r²SCAN run on Hf3Au intermetallic in Pm-3n finished: average volume per atom = 20.1 Å³/atom
r²SCAN run on Y6NiPt intermetallic in Pmc21 finished: theoretical VBM–CBM gap = 0.00 eV
r²SCAN run on ScRu4Sn3 intermetallic in I4/mmm, Mössbauer signal from 119Sn nuclei finished: average isomer shift relative to CaSnO3 or SnO2 = 1.22 mm/s
r²SCAN run on Sc3SnN in Pm-3m finished: elastic constant C11 = 225 GPa, elastic constant C12 = 61.6 GPa, elastic constant C44 = 84.1 GPa